PtNi6Cu in P4/mmm / HSE12 / net magnetic moment 0.77 μB/atom
Cu<sub>5</sub>NiMn in Cm / DFT-HSE06 (remark: not the ground state) / net magnetic moment 0.62 μB/atom
Co<sub>7</sub>Nb<sub>2</sub> in C2/m, +1.6% (100) biaxial strain / DFT-PBEsol / net magnetic moment 0.67 μB/atom
NiPtCo<sub>4</sub>Fe<sub>4</sub> in Amm2, at 10 GPa / v2-sregTM / net magnetic moment 1.77 μB/atom
VRbBr<sub>3</sub> in P6<sub>3</sub>/mmc, +0.75% strain applied along the [1-100] axis / DFT (LDA) / net magnetic moment 0.60 μB/atom
PdPtFe6 in P-6m2 / DFT-r2SCAN / net magnetic moment 2.33 μB/atom
VSc<sub>3</sub>O<sub>6</sub> in R3 / DFT-HSE06 / net magnetic moment 0.20 μB/atom
NaFeO3 in R-3 / DFT-r2SCAN / net magnetic moment 0.00 μB/atom
GaNiIrLi in F-43m, in the unit cell of MgIrNiGa / DFT-r2SCAN / net magnetic moment 0.02 μB/atom
FeSi in F-43m / DFT-HSE06 / net magnetic moment 1.22 μB/atom; vs measured: FeSi (phase not stated): saturation moment per atom 0.1 μB (5 K, disordered alloy, per Fe atom, magnetisation measurements)
Ni<sub>12</sub>FeMn<sub>3</sub> in Im-3m / DFT-PBEsol (remark: doubtful) / net magnetic moment 1.21 μB/atom
TaFeNi<sub>2</sub>O<sub>6</sub> in R3 / AM05 / net magnetic moment 0.50 μB/atom
CoPdNi<sub>6</sub> in P4/mmm / WC / net magnetic moment 0.75 μB/atom
tetragonal perovskite RuSrO<sub>3</sub> in I4/mcm / LDA+SOC / net magnetic moment 0.25 μB/atom; vs measured: RuSrO3 (Pnma): saturation moment per atom 0.32 μB
MnFe<sub>3</sub>Si<sub>4</sub> in R3 / DFT-HSE06 / net magnetic moment 1.12 μB/atom
C<sub>10</sub>H<sub>6</sub>Cl<sub>2</sub>CuI<sub>4</sub>N<sub>2</sub> in P-1 / HSE06+D3(BJ) / net magnetic moment 0.04 μB/atom
CrRb<sub>2</sub>Cl<sub>2</sub>Br<sub>2</sub> in I4/mmm, in the unit cell of Rb<sub>2</sub>MgCl<sub>2</sub>Br<sub>2</sub> / DFT-r2SCAN / net magnetic moment 0.57 μB/atom
URuGa5 in P4/mmm, +3.6% shear strain between [110] and [001] / DFT-HSE06 (remark: not the ground state) / net magnetic moment 0.26 μB/atom
Au<sub>2</sub>Ag<sub>4</sub>Pd<sub>3</sub>Mn<sub>2</sub> in C2/m, magnetic ordering: ferromagnetic / r2SCAN+rVV10 / net magnetic moment 0.82 μB/atom
Al<sub>2</sub>PdFe<sub>2</sub>B<sub>2</sub> in Cmmm, -1.6% (001) biaxial strain / DFT-r2SCAN / net magnetic moment 0.41 μB/atom
GaMn<sub>6</sub>ZrGe<sub>5</sub> in P-6m2 / DFT (LDA) / net magnetic moment 0.90 μB/atom
CdCoF5 in Immm, spins alternating (110) planes / DFT (LDA) / net magnetic moment 0.00 μB/atom
Li<sub>8</sub>Mn<sub>3</sub>Hf in P3m1 / DFT-r2SCAN (remark: not the ground state) / net magnetic moment 1.02 μB/atom
UGeTe in I4/mmm / DFT-PBEsol / net magnetic moment 0.58 μB/atom